[r2SCAN with HSE06's shift] a-La₀.₅Hf₀.₄₂Pb₀.₀₈O₁.₆₇ (remark: a learned potential made the glass): computed optical band gap E_g from the Tauc plot = 4.47 eV, refractive index (633 nm) = 2.099
[r2SCAN with HSE06's shift] amorphous hafnium silicon oxynitride (Si/(Hf+Si) = 0.28, N/(N+O) = 0.5) (remark: a learned potential made the glass): computed optical band gap E_g from the Tauc plot = 3.56 eV, refractive index (633 nm) = 2.292